Simulation summary

Compound & Symmetry & Case & Method & Result \\
\hline
SrMg2F6 & C2/m & - & RPA@r2SCAN & heat of formation -3.91 eV atom⁻¹ \\
V5Pd7 & C2/m & - & PBEsol & cell length a 8.586 Å; unit-cell edge length b 3.786 Å; cell parameter along the c axis 10.75 Å; crystallographic density Dx 10.03 g/cm3; average nearest-neighbour interatomic distance 2.627 Å; conventional unit-cell parameter β 108.7 degrees \\
Ni6CuAgIn4 & I4/mmm & - & r2SCAN & crystallographic density Dx 9.600 g/cm3; average nearest-neighbour interatomic distance 2.624 Å; cell length a 4.433 Å; mean bond length between the In site and its 8 nearest neighbours 2.673 Å \\
uranous-uranic oxide & P-62m & started as P-62m & PBEsol & maximum local spin moment 0.565 μ_B; total energy with respect to the Cmmm structure -2.97 meV atom⁻¹ \\
Mg2In3GaO8 & R-3m & - & SevenNet-0 (machine-learned potential) & elastic stiffness coefficient c44 48.13 GPa; ν (Hill average) 0.326; longitudinal acoustic velocity (polycrystalline average) 6.120 km/s; aggregate shear-wave velocity VS 3.111 km/s; Debye temperature derived from elastic moduli 444.7 K \\
barium aluminum tantalate & Fm-3m & - & MACE-MPA-0+D3(BJ) (machine-learned potential) & min. optical phonon freq. at Γ (imag. as negative) 137.0 cm⁻¹ \\
HfPtGe & Pnma & +1.5% biaxial strain in the (010) plane, other dimensions held & PBEsol & strain energy 9.835 meV atom⁻¹; mean in-plane stress (negative in compression) 6.113 GPa \\
TiNi3 & Pmmn & - & EV93 & mean density of states in a window of roughly ±0.2 eV centred on EF 0.502 states/eV per atom \\
CoPt6Sn & P4/mmm & +1% biaxial strain in the (001) plane & N12 & net magnetic moment μ 0.41 μB per atom \\
RhPt5Ni4 & P4/mmm & - & HSE06 & net magnetic moment μ 0.79 μB per atom \\
HgSnBi2 & I-42d & - & PBEsol & mean atomic volume 37.8 Å3/atom \\
ordered In0.8Ga0.2N & I-4 & - & SevenNet-l3i5+D3(BJ) (machine-learned potential) & min. optical phonon freq. at Γ (imag. as negative) 115.8 cm⁻¹ \\